According to r2SCAN+D3(BJ), V₅Se₂ [I4/mmm] ([100]–[001] shear strain: +1.5%) has an electronic density of states near the Fermi level (within about 0.2 eV) of 0.846 states/eV per atom, a total energy per atom referenced to zero strain of -0.163 meV atom⁻¹ and a shear stress component of -0.051 GPa. According to SCAN+rVV10, B₅PBi₂Sb₂ [I4̄m2] has an electronic density of states near the Fermi level (within about 0.2 eV) of 0.028 states/eV per atom. At the SCAN level, MgIr₂Ga₂ [P4/mbm] (1.5 GPa) shows an electronic density of states near the Fermi level (within about 0.2 eV) of 0.235 states/eV per atom. At the TPSS level, Y2Ir2Co [Immm] shows an electronic density of states near the Fermi level (within about 0.2 eV) of 0.906 states/eV per atom, a spin polarization near the Fermi level of -25.03 % and a highest spin magnetic moment among all atomic sites of 1.515 μ_B. At the LAK level, CdMoIr2 [P4/mmm] shows an electronic density of states near the Fermi level (within about 0.2 eV) of 0.499 states/eV per atom and an average Fermi velocity of 6.522 10⁵ m/s. At the DFT (r2SCAN) level, MnScSb₂ [P3̄m1] shows an electronic density of states near the Fermi level (within about 0.2 eV) of 0.447 states/eV per atom, an average Fermi velocity of 5.179 10⁵ m/s, a spin polarization near the Fermi level of 65.61 %, a Hill shear modulus of 34.66 GPa, a modulus of elasticity (Hill average) of 87.78 GPa and an elastic tensor component C11 of 94.47 GPa. At the DFT (r2SCAN) level, PrTiGe [P4/nmm] (remark: doubtful) shows an electronic density of states near the Fermi level (within about 0.2 eV) of 1.164 states/eV per atom and a spin polarization near the Fermi level of 24.83 %. At the DFT-PBEsol level, IrNi2Cu2 [Imm2] shows an electronic density of states near the Fermi level (within about 0.2 eV) of 1.334 states/eV per atom, a spin polarization near the Fermi level of -8.55 % and a highest spin magnetic moment among all atomic sites of 0.186 μ_B.